First-principles data

Task: estimate the PET-MAD-S 1.6 (machine-learned potential) result for cubic Laves phase Au$_{2}$Na.
Answer: bulk modulus B$_{0}$ 74 GPa

Task: estimate the EAM (force field) result for Cu.
Answer: bulk modulus B$_{0}$ 138 GPa
As measured, Cu (Fm-3m) has a bulk modulus of 140 GPa (293 K, soft).

Q: What does MACE-MPA-0 (machine-learned potential) give for Mg$_{4}$N$_{4}$Re in P$\bar{4}$3m?
A: The bulk modulus B$_{0}$ is 87 GPa.

Q: What does MEAM (force field) give for Al$_{2}$CoNi in Cmmm (remark: doubtful: it relaxed to a cell whose proportions differ from the given one's by over 8%)?
A: The bulk modulus B$_{0}$ is 160 GPa.

Task: estimate the rev-vdW-DF2 result for HfS$_{2}$ in P$\bar{3}$m1 (lattice parameters set to HfSe$_{2}$ values).
Answer: bulk modulus B$_{0}$ 14 GPa
When unstrained HfS2 (P-3m1) is measured, the bulk modulus is 31.9 GPa.

Q: What does PET-OMAD-S (machine-learned potential) give for NaCl-type InP?
A: The bulk modulus B$_{0}$ is 80 GPa.
Experimentally, it has a bulk modulus of 130 GPa (6-coordinate, high-pressure phase).

Task: estimate the SevenNet-0 (machine-learned potential) result for AlInO$_{6}$Sc$_{2}$ in R3.
Answer: bulk modulus B$_{0}$ 175 GPa

Q: What does SevenNet-l3i5 (machine-learned potential) give for Hf2AlB2 in Cmmm?
A: The bulk modulus B$_{0}$ is 190 GPa.

Task: estimate the PBE result for BaCd$_{2}$P$_{2}$ in P$\bar{3}$m1 (lattice parameters set to BaCd$_{2}$As$_{2}$ values).
Answer: bulk modulus B$_{0}$ 34 GPa

Q: What does PET-OMAD-S (machine-learned potential) give for AlAs$_{3}$Ga$_{2}$ in I$\bar{4}$m2?
A: The bulk modulus B$_{0}$ is 65 GPa.

Task: estimate the EAM (force field) result for Ag in Fm-3m.
Answer: bulk modulus B$_{0}$ 104 GPa
Experimentally, it has a bulk modulus of 105 GPa (adiabatic).

Q: What does PET-OMat-S (machine-learned potential) give for chalcopyrite GaLiSe$_{2}$?
A: The bulk modulus B$_{0}$ is 35 GPa.

Task: estimate the PBE result for AsSe in Fm$\bar{3}$m.
Answer: bulk modulus B$_{0}$ 71 GPa

Task: estimate the PBEsol result for As$_{4}$CaMgZn$_{4}$ in P2/m.
Answer: bulk modulus B$_{0}$ 66 GPa

Q: What does PET-OMat-S (machine-learned potential) give for TaNb2C3 in P-6m2?
A: The bulk modulus B$_{0}$ is 269 GPa.

Q: What does PET-MAD-S 1.6 (machine-learned potential) give for Ag$_{4}$Lu$_{3}$Sc in Im$\bar{3}$m?
A: The bulk modulus B$_{0}$ is 72 GPa.

Q: What does vdW-DF-cx give for Ge$_{2}$TiZr in P4/mmm?
A: The bulk modulus B$_{0}$ is 114 GPa.

Q: What does PET-OMAD-S (machine-learned potential) give for Sc2InAlN4 in P4/mmm?
A: The bulk modulus B$_{0}$ is 194 GPa.

Q: What does MEAM (force field) give for CoFe$_{4}$Ni$_{3}$ in P4mm?
A: The bulk modulus B$_{0}$ is 181 GPa.

Task: estimate the r²SCAN result for Al$_{2}$AsSb in P$\bar{4}$m2.
Answer: bulk modulus B$_{0}$ 65 GPa

Q: What does PET-OMAD-S (machine-learned potential) give for Ag$_{9}$AuIn$_{2}$ in Cmmm?
A: The bulk modulus B$_{0}$ is 107 GPa.

Task: estimate the PBEsol result for HfO$_{4}$Zr in P2$_{1}$/c.
Answer: bulk modulus B$_{0}$ 216 GPa

Q: What does MACE-MPA-0 (machine-learned potential) give for HfZr2SiO8 in Cmm2?
A: The bulk modulus B$_{0}$ is 205 GPa.

Task: estimate the PET-OMAD-S (machine-learned potential) result for Si in Ia$\bar{3}$.
Answer: bulk modulus B$_{0}$ 85 GPa
As measured, Si (Ia-3) has a bulk modulus of 117 GPa (Si-III (bc8), pressure derivative fixed at 5, compression).